[PBE0-D3(BJ) on r2SCAN+rVV10 geometries] amorphous GeSe, reaction Ge-Se + HCl → Ge-Cl + H-Se of one molecule with one Ge-Se bond, mean over 3 typical bonds (remark: barely checked against measurements; a learned potential made the glass; probably about 0.2 eV too low, to judge by coupled cluster on molecules; many such bonds gave no path; at some sites the attacked bond doesn't fully break; at some sites a higher saddle may lie on the way): transition-state energy relative to the gas-phase molecule and pristine glass = 1.06 eV, activation energy relative to the molecule's lowest-energy state next to the bond = 1.00 eV